Simulation summary

Ti₈ZnSb₂ in C2/m was studied in DFT-r2SCAN, where its bare plasma frequency ω_pl equals 1.32 eV, its v_F,rms equals 1.33 ×10⁵ m/s, its ρ_0 × λ equals 40.2 ×10⁻¹⁶ Ω m², its minimum unscreened plasma frequency equals 1.26 eV, its ħω_p (max) equals 1.35 eV and its product of bulk resistivity and mean free path (ρ_0λ) along the optimal axis equals 37.5 ×10⁻¹⁶ Ω m².

Within r²SCAN+rVV10 shifted to the HSE06 gap, KGaSb₄ in Pnma is found to have an index of refraction along a at a wavelength of 589 nm of 4.24, a n_b(589 nm) of 4.95 and a refractive index n_c at 589 nm of 4.14.

Within r²SCAN+rVV10, Cs₂AmCl₈ in C2/m is found to have a calculated energy band gap of 0.90 eV.

Within DFT-r2SCAN, LaAsS in I4/mmm is found to have a formation enthalpy of -1.86 eV/atom.

silver nitrite in C2 was studied in r²SCAN+rVV10, where its B/G equals 4.75, its longitudinal speed of sound equals 3.41 km s⁻¹, its transverse speed of sound equals 1.38 km s⁻¹, its v_m equals 1.57 km s⁻¹, its Debye temperature equals 200 K and its minimum lattice thermal conductivity equals 0.63 W/m-K.

SrGa₃Al in I4mm was studied in DFT-r2SCAN, where its interband contribution to ε_2 at 3 eV equals 25 and its interband contribution to ε_2 at 5 eV equals 4.7.

Within DFT-r2SCAN, CaRhAuGa2 in P4/nmm is found to have a calculated band gap including spin-orbit coupling of 0.00 eV.

Mg₂NiGa₆ in C2/m was studied in DFT-r2SCAN, where its product of resistivity and electron mean free path along the least favourable axis equals 13.6 ×10⁻¹⁶ Ω m².

Within DFT-r2SCAN, Ir₂AuZn₄ in Cmmm is found to have a DOS at E_F with SOC of 0.28 per eV per atom.

Within r²SCAN+U, Yb2Mn2O7 in Fd-3m is found to have an average net Bader charge per Yb atom of 2.17 e, an average net Bader charge per Mn atom of 2.04 e and an average net Bader charge per O atom of -1.20 e.

Ta₃Nb₃B₄ in Amm2 was studied in DFT-r2SCAN (remark: metallic, and in good metals electrons carry most of the heat), where its B/G equals 1.38, its longitudinal speed of sound equals 6.69 km s⁻¹, its transverse speed of sound equals 4.07 km s⁻¹, its v_m equals 4.49 km s⁻¹, its Debye temperature equals 575 K and its minimum lattice thermal conductivity equals 1.5 W/m-K.

La₂NiCuBi₄ in P-4m2 was studied in r²SCAN+rVV10, where its centre of gravity of the occupied Cu 3d states with respect to the Fermi energy equals -3.25 eV, its Bi 6s orbital occupancy per atom equals 1.7, its centre of gravity of the occupied Bi 6s states with respect to the Fermi energy equals -11.01 eV, its Bi 6p orbital occupancy per atom equals 3.4 and its centre of gravity of the occupied Bi 6p states with respect to the Fermi energy equals -2.70 eV.

Within DFT-r2SCAN, Hf₃Pt₁₂In in P4/mmm is found to have a mean Hf Bader volume of 11.3 Å³, a mean Pt Bader volume of 17.5 Å³ and a mean In Bader volume of 13.2 Å³.

Within DFT-r2SCAN, BaMgPdZn in R3m is found to have a bulk modulus K of 41 GPa.

La₂ScCrSe₆ in P2₁/c was studied in DFT-r2SCAN, where its Sc quadrupolar coupling constant C_Q (absolute value) equals 7.43 MHz, its maximum scandium nuclear quadrupole resonance (NQR) frequency equals 1.55 MHz, its EFG tensor eigenvalue V_zz for Cr equals 2.02 ×10²¹ V/m², its quadrupole asymmetry parameter for chromium equals 0.11, its Cr quadrupolar coupling constant C_Q (absolute value) equals 7.33 MHz and its maximum chromium nuclear quadrupole resonance (NQR) frequency equals 3.67 MHz.

Within DFT-r2SCAN, DyHg₃ in P6₃/mmc (remark: 4f levels left out) is found to have a calculated band gap including spin-orbit coupling of 0.00 eV.

NiCu₆Au₁₂ in R-3 was studied in DFT-r2SCAN, where its average net Bader charge per Ni atom equals 0.37 e, its average net Bader charge per Cu atom equals 0.37 e and its average net Bader charge per Au atom equals -0.21 e.

La3MnAlSe7 in P63 was studied in r²SCAN+rVV10, where its Mn quadrupolar coupling constant C_Q (absolute value) equals 3.02 MHz, its maximum manganese nuclear quadrupole resonance (NQR) frequency equals 0.907 MHz, its EFG tensor eigenvalue V_zz for Al equals -0.152 ×10²¹ V/m², its quadrupole asymmetry parameter for aluminum equals 0.00, its Al quadrupolar coupling constant C_Q (absolute value) equals 0.539 MHz and its maximum aluminum nuclear quadrupole resonance (NQR) frequency equals 0.162 MHz.

K4NaHg3F12 in Im-3m was studied in DFT-r2SCAN, where its d_NN(Hg–F) equals 2.18 Å, its d_NN(Na–F) equals 2.26 Å and its d_NN(K–F) equals 3.14 Å.

Within r²SCAN+rVV10, niobium oxytrifluoride in Immm is found to have a m*_h,a of 5.9 m_0, a hole effective mass along the c axis of 11 m_0 and an effective hole mass parallel to b of 37 m_0.

SrCuPuS₃ in Cmcm was studied in DFT-r2SCAN (remark: elastically unstable), where its elastic modulus c44 equals -5.9 GPa, its elastic modulus c55 equals 30.4 GPa and its elastic modulus c66 equals 39.9 GPa.

K₂Cu₂MnTe₄ in C2/m was studied in r²SCAN+rVV10, where its net magnetization equals 0.40 μB/atom.

Within DFT-r2SCAN, TiPd₆Zn₅ in P2/m is found to have an interband contribution to ε_2 at 3 eV of 13 and an interband contribution to ε_2 at 5 eV of 6.7.

Within DFT-r2SCAN, Ti2Ni2GaBi in I-42d is found to have a B/G of 1.82, a longitudinal speed of sound of 5.28 km s⁻¹, a transverse speed of sound of 2.97 km s⁻¹, a v_m of 3.31 km s⁻¹, a Debye temperature of 385 K and a minimum lattice thermal conductivity of 0.96 W/m-K.

Within r²SCAN+rVV10, C₁₄H₁₁CdClN₄S in P-1 is found to have a hole mass 17° off the c-axis of 4.2 m_0, a hole eff. mass (23° from bc-plane normal) of 7.8 m_0 and an effective hole mass at 20 degrees from the direction perpendicular to the a–c plane of 12 m_0.

Within DFT-r2SCAN, Li₄Tb₃TmSe₈ in R-3m is found to have an electron effective mass m* of 0.50 m_0.

Within DFT-r2SCAN, Sr3WO6 in R-3 is found to have a mean Sr Bader volume of 17.5 Å³, a mean W Bader volume of 8.7 Å³ and a mean O Bader volume of 16.5 Å³.

Y₃Pd₃Ga₂ in Cmcm was studied in DFT-r2SCAN, where its EFG tensor eigenvalue V_zz for Ga equals 5.84 ×10²¹ V/m², its quadrupole asymmetry parameter for gallium equals 0.05, its Ga quadrupolar coupling constant C_Q (absolute value) equals 24.1 MHz and its maximum gallium nuclear quadrupole resonance (NQR) frequency equals 12.1 MHz.

Within DFT-r2SCAN, CaMg₂Al in Cmcm is found to have a volume-normalised absorption cross-section of a small spherical particle in water over 400–700 nm of 15 μm²/μm³ and a volume-normalised absorption cross-section of a small spherical particle in water over 700–1350 nm of 3.2 μm²/μm³.

Within DFT-HSE06, Li₂BaMg₂Ge₂ in R-3m is found to have a calculated energy band gap of 0.00 eV.

Sc₅Ru₄Rh in P4/mmm was studied in DFT-r2SCAN, where its position of the reflectivity dip equals 650 nm and its R at the reflectance dip equals 33 %.

RbAuSe in Cmcm was studied in r²SCAN+rVV10, where its EFG tensor eigenvalue V_zz for Rb equals -5.56 ×10²¹ V/m², its quadrupole asymmetry parameter for rubidium equals 0.70, its Rb quadrupolar coupling constant C_Q (absolute value) equals 17.9 MHz, its maximum rubidium nuclear quadrupole resonance (NQR) frequency equals 9.68 MHz, its EFG tensor eigenvalue V_zz for Se equals -27.0 ×10²¹ V/m² and its quadrupole asymmetry parameter for selenium equals 0.05.